formula, space group, theory, result
rock-salt EuTe, Fm-3m, r2SCAN+rVV10, normalized first moment of the occupied Te 5p projected density of states about EF -3.22 eV
ytterbium rhodium arsenide YbRh6As4, "P-6m2, hexagonal", DFT-r2SCAN, normalized first moment of the occupied As 4s projected density of states about EF -12.53 eV; 4p orbital population per As atom (occupied states) 3.3; normalized first moment of the occupied As 4p projected density of states about EF -5.09 eV
strontium lanthanum scandium telluride Sr3La3ScTe8, "R-3m, rhombohedral", r2SCAN+rVV10, normalized first moment of the occupied Te 5s projected density of states about EF -11.88 eV; 5p orbital population per Te atom (occupied states) 4.8; normalized first moment of the occupied Te 5p projected density of states about EF -3.52 eV
Ba2SiAsP, "Pmmn, orthorhombic", r2SCAN+rVV10, normalized first moment of the occupied As 4p projected density of states about EF -2.27 eV; 3p orbital population per P atom (occupied states) 4.2; normalized first moment of the occupied P 3p projected density of states about EF -3.14 eV
tin bismuth arsenide SnBiAs2, "R3m, rhombohedral", r2SCAN+rVV10, normalized first moment of the occupied Bi 6p projected density of states about EF -3.26 eV; 4s orbital population per As atom (occupied states) 1.7; normalized first moment of the occupied As 4s projected density of states about EF -10.46 eV; 4p orbital population per As atom (occupied states) 3.5; normalized first moment of the occupied As 4p projected density of states about EF -2.79 eV
CeAgI6, P-1, r2SCAN+rVV10, normalized first moment of the occupied I 5p projected density of states about EF -1.72 eV
HfTiCAs, "P-6m2, hexagonal", DFT-r2SCAN, normalized first moment of the occupied As 4s projected density of states about EF -11.18 eV; 4p orbital population per As atom (occupied states) 3.7; normalized first moment of the occupied As 4p projected density of states about EF -3.21 eV
BaLa5Sb6, C2/m, r2SCAN+rVV10, normalized first moment of the occupied Sb 5s projected density of states about EF -7.95 eV; 5p orbital population per Sb atom (occupied states) 4.0; normalized first moment of the occupied Sb 5p projected density of states about EF -1.13 eV
CoNb2Se4S2, "C2/m, monoclinic", r2SCAN+rVV10, normalized first moment of the occupied S 3p projected density of states about EF -3.56 eV
Y2AsSe, I41/amd, DFT-r2SCAN, normalized first moment of the occupied Se 4p projected density of states about EF -5.04 eV
niobium gallium antimonide Nb2GaSb3, "P-4m2, tetragonal", DFT-r2SCAN, normalized first moment of the occupied Sb 5s projected density of states about EF -10.07 eV; 5p orbital population per Sb atom (occupied states) 3.3; normalized first moment of the occupied Sb 5p projected density of states about EF -3.77 eV
Y8CuAs3Te4, "R-3m, rhombohedral", r2SCAN+rVV10, normalized first moment of the occupied As 4p projected density of states about EF -3.14 eV; 5s orbital population per Te atom (occupied states) 1.6; normalized first moment of the occupied Te 5s projected density of states about EF -12.34 eV; 5p orbital population per Te atom (occupied states) 4.6; normalized first moment of the occupied Te 5p projected density of states about EF -3.96 eV